Task: estimate the r2SCAN ΔSCF on r2SCAN+rVV10 geometries result for a surface Hf atom (bonded to 5 O and F, and to Cl of the adsorbate; 3.4 Å below the adsorbate-free surface's top heavy atom) beside intact adsorbed ZrCl4 on F-terminated amorphous HfO2 (6.7 F nm⁻²) (at a coverage of 0.84/nm²) (remark: its lab check passed, but had no case like this; one small patch, and a learned potential made the glass; the surface is metastable, as it has a lower form; a bond of the surface opens; less sure for a transition metal in a compound).
Answer: core-level Hf 4f7/2 binding-energy shift (relative to the substrate's own line) 0.60 eV, initial-state part of the Hf 4f7/2 shift (relative to the substrate's own line) 0.60 eV and final-state (screening) part of the Hf 4f7/2 shift (relative to the substrate's own line) 0.00 eV